r2SCAN-L gives intermetallic PdCu2Al3 in P4/mmm, tetragonal ((001) in-plane biaxial strain of +0.8%) a volume of 13.5 Å³ per atom.
r2SCAN+D3(BJ) predicts that Mg3LiCu2 in P4/mmm has a density of states within about 0.2 eV of the Fermi level of 0.329 states/eV per atom.
MACE-MPA-0 (machine-learned potential) predicts that Cs2YbBrCl3 in C2/m has a volume of 39.0 Å³ per atom.
r2SCAN+D3(BJ) gives 1T''-VTe2 in C2/m (+2% biaxial strain in the (010) plane) a volume of 25.0 Å³ per atom.
r2SCAN predicts that Pt2Rh3Al5 in P4/mmm has a volume of 13.7 Å³ per atom.
LDA predicts that C14H14Cl2HgN2O in P-1, triclinic (at p = 3 GPa) has an electron effective mass of 1.80 electron masses.
BEEF-vdW predicts that intermetallic Fe5Pt4Ni in P4/mmm, tetragonal (remark: doubtful: it includes the strain energy of another functional's geometry) has a formation energy of -0.15 eV per atom.
HLE16 predicts that Li9NSe3 in Pm-3m has a hole mass (harmonic mean over directions) of 1.265 m_e and a median energy of the optical transitions of 7.259 eV.
HSE06 gives intermetallic RhIn2 in Fm-3m, cubic a density of states within about 0.2 eV of the Fermi level of 0.415 states/eV per atom and a mean Fermi velocity of 10.73 10⁵ m/s.
r2SCAN predicts that intermetallic MnAu3Al in P21/m, monoclinic has a volume of 16.4 Å³ per atom.
r2SCAN+D3(BJ) gives montroydite (HgO) in Pnma, orthorhombic (ε_[100] = +0.75%, uniaxial) an electron effective mass of 1.23 electron masses.
SCAN+rVV10 gives La2TiN2Te2 in I4/mmm (on the lattice of La2TiN2Se2) a density of states within about 0.2 eV of the Fermi level of 0.047 states/eV per atom.
LDA gives C2H4Sb4 in Cc (at 3 GPa) a volume of 15.2 Å³ per atom.
r2SCAN predicts that Pu in Fddd, orthorhombic ((010) in-plane biaxial strain of +3.6%) has a density of states within about 0.2 eV of the Fermi level of 2.088 states/eV per atom, a mean Fermi velocity of 2.416 10⁵ m/s, an energy relative to the unstrained cell of 54.25 meV/atom and a mean in-plane stress, positive in tension of 13.19 GPa.
PET-OMat-S (machine-learned potential) gives Sr2CoPO6 in Fm-3m (remark: without LO-TO splitting) a highest zone-center phonon of 706 cm⁻¹.
r2SCAN gives CdI2-type SiS2 (at p = 4 GPa) an electron effective mass of 0.35 electron masses.